First-principles data

1. N_O defect near the interface between amorphous SiO₂ and the amorphous InGaZnO₄ beneath it, 2.5 Å from interface 1 in a-InGaZnO₄, coordinated by 1 Ga, 1 In and 1 Zn: TASK (remark: one site in one model; the glass itself may hold the carrier; includes a wider rearrangement of the stack; not converged with the cell's size; the same calculation in HSE06 missed its lab check) E_t − E_v (+2/-1), a-InGaZnO₄ 0.91 eV
2. nitrogen interstitial close to the amorphous Al₂O₃/amorphous InGaZnO₄ interface, 1.1 Å into the amorphous InGaZnO4 from interface 1, bonded to 1 Ga + 2 O at charge +3, bonded to 1 Al + 1 Ga + 1 O + 1 Zn at charge -1: HISS (remark: one site in one model; a metastable level in HSE06; the glass itself may hold the carrier; not converged with the cell's size; the same calculation in HSE06 missed its lab check) E_t − E_v (+3/+2), a-InGaZnO₄ 3.08 eV
3. V_O with added S near the a-HfO₂/a-InGaZnO₄ interface, in the amorphous HfO₂, 5.7 Å away from interface 1: DFT-r2SCAN (remark: one site in one model; one charge is only metastable; the passivant doesn't stay bonded at the defect; includes a wider rearrangement of the stack; its depth differs with its charge; the same calculation in HSE06 missed its lab check) E_t − E_v (+4/+3), a-InGaZnO₄ 3.19 eV